Simulation summary

| compound | space group | functional | result |
|---|---|---|---|
| monoclinic BeNaH$_3$ | No. 14 | DFT (r2SCAN) | DOS effective mass m$_d$* of the conduction band 2.4 m₀; CB effective density of states at room temperature 9.1e+19 cm^-3; spacing of the two lowest CBs 0.00 eV; m$_h$ 2.2 m₀; hole DOS effective mass 5.4 m₀; valence-band effective DOS at room temperature 3.2e+20 cm^-3 |
| orthorhombic Ag$_2$LaSr | No. 38 | DFT (r2SCAN) | calculated VBM–CBM gap 0.00 eV |